According to DFT (LDA), the (11-20) surface of AgTlO2 (space group R-3m) (5.1 Å film) has a surface energy per unit area of 0.75 J/m².
According to DFT (LDA), a (010)-oriented surface of PbGe2F6 (space group C2/m, no. 12) (6.9 Å thick layer) (remark: doubtful: it includes the strain energy of another functional's geometry) has a surface energy per unit area of 0.10 J/m².
According to HISS, a (001)-oriented surface of Mn4NbP2 (space group P42/mnm, no. 136) (9.0 Å thick layer) (remark: doubtful: it includes the strain energy of another functional's geometry) has a surface energy per unit area of 2.72 J/m².
At the DFT-PBEsol level, a (001)-oriented surface of Nb2TaGe6 (space group C222, no. 21) (13.5 Å thick layer) shows a surface energy per unit area of 1.97 J/m².
According to hybrid DFT (HSE06), the (11-20) surface of RbY2TlS4 (space group P-6m2) (10.0 Å film) has a surface energy per unit area of 0.61 J/m².
At the HISS level, a (100)-oriented surface of ordered Cd0.5Hg0.5S0.5Se0.5 (space group Pmn21, no. 31) (10.6 Å thick layer) (remark: doubtful: it includes the strain energy of another functional's geometry) shows a surface energy per unit area of 0.26 J/m².
At the hybrid DFT (HSE06) level, the (110) surface of Ir2Ni5Ga (space group Fmmm) (4.2 Å film) (remark: doubtful: it includes the strain energy of another functional's geometry) shows a surface energy per unit area of 1.19 J/m².
According to vdW-DF3-opt1, a (010)-oriented surface of Ta3Zr2Si4 (space group P21/c, no. 14) (3.4 Å thick layer) (remark: doubtful: it includes the strain energy of another functional's geometry) has a surface energy per unit area of 2.69 J/m².
According to DFT-PBEsol, a (110)-oriented surface of AuPt2Hf (space group P4/mmm, no. 123) (4.9 Å thick layer) has a surface energy per unit area of 1.46 J/m².
At the DFT (r2SCAN) level, a (100)-oriented surface of Al2MgGeN4 (space group I-42m, no. 121) (9.0 Å thick layer) shows a surface energy per unit area of 3.83 J/m².
According to BEEF-vdW, a (001)-oriented surface of ZrCu2S3 (space group C2/m, no. 12) (19.2 Å thick layer) (remark: doubtful: it includes the strain energy of another functional's geometry) has a surface energy per unit area of 0.45 J/m².
According to SevenNet-l3i5 (machine-learned potential), the (001) surface of Sr2SiO4 (space group Fddd) (16.1 Å film) has a surface energy per unit area of 0.69 J/m².
At the DFT-PBEsol level, a (110)-oriented surface of InRu2Ta (space group Fm-3m, no. 225) (8.9 Å thick layer) shows a surface energy per unit area of 2.33 J/m².
At the DFT (LDA) level, a (11-20)-oriented surface of ordered Cd0.8Hg0.2S0.2Te0.8 (space group R3m, no. 160) (9.0 Å thick layer) (remark: doubtful: it includes the strain energy of another functional's geometry) shows a surface energy per unit area of 0.30 J/m².
According to DFT-PBEsol, the (100) surface of Mg2Cd3S5 (space group I-4m2) (8.2 Å film) has a surface energy per unit area of 0.50 J/m².
According to DFT (LDA), a (11-20)-oriented surface of SnAgNb4C2 (space group P-6m2, no. 187) (4.8 Å thick layer) (remark: doubtful: it includes the strain energy of another functional's geometry) has a surface energy per unit area of 2.54 J/m².